crystal  symmetry  case  method  remark  result
orthorhombic Na2HoWO4(PO4)  Ibca  Va(O) defect  the study of a defect in DD-RSH-CAM (with r2SCAN's lattice and size correction)  4f levels left out  defect's deepest level by DD-RSH-CAM, from the nearer band edge 3.99 eV; anion vacancy's donor level below the conduction-band bottom, by DD-RSH-CAM 3.99 eV
rhombohedral Cs2GeTe3O12  R-3m  H(i) defect  a hydrogen-like model (on r2SCAN's band mass)  a hydrogen-like estimate  defect's deepest level by DD-RSH-CAM, from the nearer band edge 0.03 eV; interstitial hydrogen's donor level below the conduction-band bottom, by DD-RSH-CAM 0.03 eV
cubic ordered ZnSe0.75S0.25  P-43m  Ni(i) defect  the study of a defect in DD-RSH-CAM (with r2SCAN's lattice and size correction)  -  defect's deepest level by DD-RSH-CAM, from the nearer band edge 1.44 eV
hexagonal TbBr3  P63/mmc  Va(Br) defect  the study of a defect in DD-RSH-CAM (with r2SCAN+rVV10's lattice and size correction)  4f levels left out  defect's deepest level by DD-RSH-CAM, from the nearer band edge 0.58 eV; anion vacancy's donor level below the conduction-band bottom, by DD-RSH-CAM 0.58 eV